DFT results

## intermetallic HfV<sub>4</sub>Mo<sub>5</sub> in P4/mmm
r2SCAN results
average Bader volume per Hf atom: 14.5 Å3
average Bader volume per V atom: 10.9 Å3
average Bader volume per Mo atom: 18.5 Å3

## gadolinium indium bromide (GdInBr<sub>6</sub>) in C2
r²SCAN+rVV10 results
average Bader volume per Gd atom: 17.0 Å3
average Bader volume per In atom: 15.1 Å3
average Bader volume per Br atom: 38.2 Å3

## Y2ScZrBi4 in P2/m
r²SCAN+rVV10 results
average Bader volume per Y atom: 17.3 Å3
average Bader volume per Sc atom: 12.9 Å3
average Bader volume per Zr atom: 17.4 Å3
average Bader volume per Bi atom: 41.2 Å3

## cesium rubidium iron fluoride (CsRbFeF<sub>6</sub>) in I-4m2
r²SCAN+U results
average Bader volume per Cs atom: 33.0 Å3
average Bader volume per Rb atom: 27.0 Å3
average Bader volume per Fe atom: 6.2 Å3
average Bader volume per F atom: 15.9 Å3